DFT results

formula & system & method & remark & thermochemical threshold at 0 K [eV] \\
\hline
the gas-phase dissociative ionization e⁻ + SbH2Ph → SbHPh⁺ + H + 2 e⁻ & - & PBE0-D3(BJ)//ωB97X-D3(BJ) & not checked against measurements & 10.02 \\
dissociative electron attachment to gas-phase TeS yielding S⁻ and Te & - & r2SCAN-D4//ωB97X-D3(BJ) & not checked against measurements & 1.39 \\
gas-phase dissociative electron attachment e⁻ + GaMe2F → GaMeF⁻ + CH3 & - & B2GP-PLYP-D3(BJ)//ωB97X-D3(BJ) & not checked against measurements & 1.58 \\
gas-phase DEA reaction MoO$_{2}$Cl(NH$_{2}$) + e⁻ → MoO$_{2}$(NH$_{2}$)⁻ + Cl & - & B2GP-PLYP-D3(BJ)//ωB97X-D3(BJ) & not checked against measurements & 2.89 \\
gas-phase DEA reaction SiHCl$_{3}$ + e⁻ → SiHCl$_{2}$⁻ + Cl & - & CCSD(T)//ωB97X-D3(BJ) & not checked against measurements & 2.39 \\
gas-phase ion-pair formation e⁻ + BMe(NH2)2 → BMe(NH2)⁺ + NH2⁻ + e⁻ & - & ωB97M-V//ωB97X-D3(BJ) & not checked against measurements & 10.77 \\
gas-phase dissociative ionization e⁻ + PCl2(NEtMe) → PCl2⁺ + NEtMe + 2 e⁻ & - & B2GP-PLYP-D3(BJ)//ωB97X-D3(BJ) & not checked against measurements & 11.67 \\
gas-phase dissociative ionization e⁻ + SiH3(NEt2) → SiH3⁺ + NEt2 + 2 e⁻ & - & r2SCAN-D4//ωB97X-D3(BJ) & not checked against measurements & 11.72 \\
gas-phase dissociative electron attachment e⁻ + TiMeCl3 → TiCl3⁻ + CH3 & - & ωB97M-V//ωB97X-D3(BJ) & not checked against measurements; unsure, as CCSD(T) disagrees & -0.07 \\
the gas-phase ion-pair formation e⁻ + SeH(iPr) → Se(iPr)⁺ + H⁻ + e⁻ & - & ωB97M-V//ωB97X-D3(BJ) & not checked against measurements & 10.95 \\
gas-phase dissociative electron attachment e⁻ + RhMe(CO)2 → Rh(CO)2⁻ + CH3 & - & r2SCAN-D4//ωB97X-D3(BJ) & not checked against measurements & -0.03 \\
gas-phase DEA reaction RuO$_{2}$H$_{2}$ + e⁻ → Ru(O)H$_{2}$⁻ + O & - & ωB97M-V//ωB97X-D3(BJ) & not checked against measurements; unsure, as CCSD(T) disagrees & 3.32 \\
electron-impact fragmentation of C$_{2}$H$_{3}$ gas into the cation CH$_{2}$C⁺ and the atomic anion H⁻ & parent molecule: vinyl radical & PBE0-D3(BJ)//ωB97X-D3(BJ) & not checked against measurements & 14.12 \\
gas-phase electron-impact dissociative ionization e + PO$_{2}$I → PO$_{2}$⁺ + I + 2e & - & B2GP-PLYP-D3(BJ)//ωB97X-D3(BJ) & not checked against measurements & 12.88 \\
gas-phase dissociative ionization e⁻ + GaMe(OSiH3) → GaMe + SiH3O⁺ (rearranged) + 2 e⁻ & - & ωB97M-V//ωB97X-D3(BJ) & not checked against measurements & 9.19 \\
gas-phase dissociative electron attachment e⁻ + FeCp(CO) → Fe(CO) + Cp⁻ & - & r2SCAN-D4//ωB97X-D3(BJ) & not checked against measurements; a ground state's spin is unsure & 2.34 \\